{"formula": "epsilon-InSe", "sg": "P-6m2", "case": "V substituting for Se (site 1 of 2), 1 in 16", "xc": "r²SCAN", "net spin magnetic moment per cell [μ_B]": 5, "highest spin magnetic moment among all atomic sites [μ_B]": 3.262}
{"formula": "B3 aluminum arsenide", "case": "(110) slab, 8.0 Å film", "xc": "PET-OMAD-S (machine-learned potential)", "surface energy σ [J/m^2]": 0.8}
{"formula": "CaHfIr", "sg": "P4/nmm, tetragonal", "case": "(100) slab, 11.2 Å film", "xc": "vdW-DF-C09", "remark": "doubtful: it includes the strain energy of another functional's geometry", "surface energy σ [J/m^2]": 1.6}
{"formula": "Cd2Hg2Mg3Zn3Se10", "sg": "Pm, monoclinic", "xc": "PET-OMAD-S (machine-learned potential)", "cell volume per atom [Å^3/atom]": 26}